Simulation summary

compound  symmetry  theory  minimum over directions of the r2SCAN phonon-limited resistivity ρ at 300 K [μΩ·cm]  ρ<sub>max</sub>/ρ<sub>min</sub> over crystal directions in r2SCAN  phonon contribution to the resistivity at 77 K (Ziman formula, r2SCAN meta-GGA) [μΩ·cm]  phonon-limited (1/ρ)(dρ/dT) at T = 300 K from r2SCAN [% per K]  Drude relaxation time at 300 K (r2SCAN) [fs]  Drude plasma frequency calculated with r2SCAN [eV]
HfTi<sub>2</sub>C<sub>3</sub>  Immm  r2SCAN meta-GGA  14.87  1.06  0.73  0.515  23.6  3.68